Simulation summary

DFT (r2SCAN) run on ordered Cs2Tl2Te2Se0.5S0.5 in P-1, -1.5% biaxial strain in the (001) plane finished: maximum first-shell bond length around sulfur = 2.635 Å, relative change in the (001) interplanar spacing = 1.504 %